We ran r²SCAN on one impact of a neutral 50 eV Ar atom on initially bare Si(100), with buckled dimers (p(2×2)), after adding 13.5 F per nm² (incident along the normal, aimed at a point 0.1 Å from the highest Si atom, on a line that passes 1.30 Å from F 0.8 Å above the top and 1.50 Å from F 0.6 Å above the top, slab at 0 K, at the moment of the greatest force on the projectile) (remark: not checked against measurements; one trajectory, not a mean) and found that its potential energy referenced to the undisturbed surface and a distant projectile is 25.52 eV.